Compound	Space group	Functional	Result
YSc3	Pmmn	r2SCAN meta-GGA	shortest Sc–Sc bond length 3.29 Å; Y–Sc nearest-neighbor distance 3.37 Å
intermetallic Nb2ZnIn	I4/mmm, no. 139	r2SCAN meta-GGA	shortest Nb–Nb bond length 2.83 Å; Zn–In nearest-neighbor distance 2.83 Å
gold aluminum telluride (Au2AlTe3)	Cc, no. 9	r2SCAN+rVV10	Al–Te nearest-neighbor distance 2.62 Å; Au–Te nearest-neighbor distance 2.67 Å
Na3Tl3PdO8	R-3m	r2SCAN meta-GGA	Pd–O nearest-neighbor distance 2.02 Å; Tl–O nearest-neighbor distance 2.28 Å; Na–O nearest-neighbor distance 2.42 Å
sodium scandium aluminum oxide (Na3Sc2AlO6)	C2/m, no. 12	r2SCAN meta-GGA	Al–O nearest-neighbor distance 1.97 Å; Sc–O nearest-neighbor distance 2.11 Å; Na–O nearest-neighbor distance 2.35 Å
intermetallic Ca2AgGa6	C2/m, no. 12	r2SCAN meta-GGA	shortest Ga–Ga bond length 2.62 Å; Ag–Ga nearest-neighbor distance 2.65 Å; Ca–Ga nearest-neighbor distance 3.10 Å
CsAuI4	C2/c	r2SCAN+rVV10	Au–I nearest-neighbor distance 2.64 Å; Cs–I nearest-neighbor distance 3.87 Å
intermetallic Fe4RuRh15	P4/mmm, no. 123	r2SCAN meta-GGA	Fe–Rh nearest-neighbor distance 2.64 Å; shortest Rh–Rh bond length 2.67 Å; Ru–Rh nearest-neighbor distance 2.67 Å
intermetallic YIn2	Cmmm, no. 65	r2SCAN meta-GGA	shortest In–In bond length 3.12 Å; Y–In nearest-neighbor distance 3.18 Å
Fr2TlSbI6	Fm-3m, no. 225	r2SCAN+rVV10	Sb–I nearest-neighbor distance 3.00 Å; Tl–I nearest-neighbor distance 3.23 Å; Fr–I nearest-neighbor distance 4.40 Å
Sr3ZnIn	Cmcm	r2SCAN meta-GGA	Sr–In nearest-neighbor distance 3.40 Å; Sr–Zn nearest-neighbor distance 3.40 Å
Mn6O5F7	P1, no. 1	r2SCAN+U	Mn–O nearest-neighbor distance 1.84 Å; Mn–F nearest-neighbor distance 1.96 Å
niobium nickel telluride (NbNi2Te3)	P2_1/m, no. 11	r2SCAN+rVV10	shortest Ni–Ni bond length 2.51 Å; Ni–Te nearest-neighbor distance 2.51 Å; Ni–Nb nearest-neighbor distance 2.63 Å
RbClF4	C2/c, no. 15	r2SCAN meta-GGA	Cl–F nearest-neighbor distance 1.81 Å; Rb–F nearest-neighbor distance 2.91 Å
strontium indium aluminum oxide (Sr3InAlO6)	R-3c, no. 167	r2SCAN meta-GGA	Al–O nearest-neighbor distance 1.95 Å; In–O nearest-neighbor distance 2.20 Å; Sr–O nearest-neighbor distance 2.53 Å
C22H20B2F8N4	P-1, no. 2	r2SCAN+rVV10	H–N nearest-neighbor distance 1.03 Å; C–H nearest-neighbor distance 1.08 Å; C–N nearest-neighbor distance 1.33 Å; B–F nearest-neighbor distance 1.40 Å